Simulation summary

Task: estimate the HSEsol result for GeSe$_3$ (P2$_1$/m) (biaxial ε$_∥$ = +1.6%, (001) plane).
Answer: computed energy band gap 0.2 eV
Experimentally, GeSe3 (amorphous) has an optical gap of 2.09 eV (film, PECVD, as-deposited, contains hydrogen, Tauc plot).

Q: What does ωB97X give for CBr$_3$F$_3$Ge (C2/m) (under 2 GPa)?
A: The computed minimum vertical band gap is 9.614 eV.

Task: estimate the DFT-HSE06 result for Hf$_2$FePtSb$_2$ (I$\bar{4}$2d) (biaxial ε$_∥$ = +2.4%, (001) plane).
Answer: lattice constant a 6.350 Å, length of lattice vector c 12.07 Å, density ρ 11.62 g cm⁻³, mean nearest-neighbour (NN) spacing 2.662 Å, minimum distance from Hf to its nearest neighbors 2.658 Å and first-shell Hf bond distance (max.) 3.380 Å

Task: estimate the PET-OMat-S (machine-learned potential) result for CoNi$_5$Si$_6$ (Pmm2) (remark: without LO-TO splitting).
Answer: top zone-centre optical mode 416 cm^-1

Task: estimate the DFT (LDA) result for Ta$_7$In (Cmmm) (under 9 GPa).
Answer: average DOS within approximately ±0.2 eV of the Fermi level 0.761 states/eV per atom

Task: estimate the DFT-r2SCAN result for NbRhAuZn (I-4m2).
Answer: cell volume per atom 15 Å3/atom

Q: What does DFT-HSE06 give for Sr$_2$Ag$_2$SeTeF$_2$ (Cmm2)?
A: The total energy with respect to the P4mm-ordered phase is 2.141 meV/atom.

Q: What does DFT-r2SCAN give for TiCo (Pm$\bar{3}$m) (biaxial ε$_∥$ = -2%, (110) plane)?
A: The average DOS within approximately ±0.2 eV of the Fermi level is 0.594 states/eV per atom, the average v$_F$ is 4.351 10⁵ m/s, the spin polarization near E$_F$ is 67.73 % and the largest on-site spin moment is 1.364 μB.

Task: estimate the rVV10 result for Zr$_4$CuIn$_3$ (P4/mmm) (using the Zr$_4$AuIn$_3$ cell parameters).
Answer: average DOS within approximately ±0.2 eV of the Fermi level 0.674 states/eV per atom

Q: What does DFT-PBEsol give for Fe$_2$Co$_2$Cu$_5$Au$_3$ (Cm) (biaxial ε$_∥$ = -1%, (001) plane)?
A: The lattice constant a is 6.979 Å, the length of lattice vector b is 7.681 Å, the length of lattice vector c is 5.940 Å, the density ρ is 12.41 g cm⁻³, the mean nearest-neighbour (NN) spacing is 2.474 Å and the minimum distance from Co to its nearest neighbors is 2.337 Å.

Task: estimate the MACE-MPA-0 (machine-learned potential) result for Ca2TiSnPN3 (Pm).
Answer: cell volume per atom 15 Å3/atom

Q: What does PET-OMat-S (machine-learned potential) give for Hf3Zr3NiSb2 (P-62m) (remark: without LO-TO splitting)?
A: The top zone-centre optical mode is 205 cm^-1.